Simulation summary

Calculations on As2Ge3Te6 (space group #166) with r²SCAN+rVV10 (remark: has imaginary modes; may be too low, without LO-TO splitting) yield a highest phonon frequency of 192 cm-1.
Calculations on ZnIn3AsTe4 (space group P1) with r²SCAN+rVV10 yield an energy above hull of 1 meV/atom, a cohesive energy of 2.97 eV/atom, a density of 5.70 g/cm³ and a formation energy with spin-orbit coupling of -0.442 eV/atom.